Calculated properties

* a-Si3N4 slab terminated by NH2 (4.3 nm⁻²) and NH (4.3 nm⁻²), reaction N-H* + Si3H8 → N-SiH(SiH3)2* + H2, in-plane cell area 1.16 nm²: r²SCAN+rVV10 (remark: its edge-sharing tetrahedra may be unusually reactive; one patch of a glass that a learned potential made; the slab has a lower form) product-state length of the newly formed Si–N bond 1.73 Å, product-state length of the newly formed H–N bond 1.01 Å